Calculated properties

When Ru2Tl2O7 in Fd-3m is calculated with r2SCAN, the elastic shear modulus is 82 GPa and the Young modulus is 212 GPa.

When Sc4CSe3 in R-3m is calculated with r2SCAN, the mass density is 4.87 g/cm3, the cohesive energy per atom is 5.48 eV per atom and the total DOS at the Fermi energy is 0.395 per eV per atom.

When the neutral nickel vacancy (VNi) in half-Heusler SnNiZr (at the Ni-rich extreme) is calculated with r2SCAN, the defect formation enthalpy ΔHf is 2.1 eV.

When AlSr2Ge3 in Pnma is calculated with r2SCAN, the net spin moment is 0.0 Bohr magnetons per atom.